Simulation summary

gaseous SiH3(OH)⁺ (doublet, cation of: silanol) was studied in ωB97X-D3(BJ), where its widest angle at silicon between Si–H and Si–O bonds equals 117 deg.